First-principles data

ZB indium monoarsenide, P interstitial defect (P_i) by HSE06 => closest phosphorus–arsenic distance, charge state +1 2.32 Å
monoclinic diarsenic tritelluride, P-on-Te substitution (P_Te), Wyckoff position 4i, 3-fold coordinated by As, average bond length 2.80 Å by HSE06 => closest phosphorus–arsenic distance, charge state -1 2.37 Å, magnitude of the P displacement from its lattice site for defect charge -1 0.27 Å
ordered In0.75Al0.25As (space group P-43m, No. 215), P interstitial defect (P_i), atomically ordered alloy by DD-RSH-CAM => closest phosphorus–arsenic distance, charge state +3 2.48 Å, closest phosphorus–arsenic distance, charge state +1 2.33 Å, closest phosphorus–arsenic distance, charge state 0 2.28 Å, closest phosphorus–aluminum distance, charge state -1 2.26 Å
CuAu-ordered Ga0.5Al0.5As, P-on-Ga substitution (P_Ga), atomically ordered alloy by DD-RSH-CAM => closest phosphorus–arsenic distance, charge state +2 2.36 Å, magnitude of the P displacement from its lattice site for defect charge +2 0.01 Å, closest phosphorus–arsenic distance, charge state +1 2.41 Å, magnitude of the P displacement from its lattice site for defect charge +1 0.01 Å, closest phosphorus–arsenic distance, charge state 0 2.34 Å, magnitude of the P displacement from its lattice site for defect charge 0 1.36 Å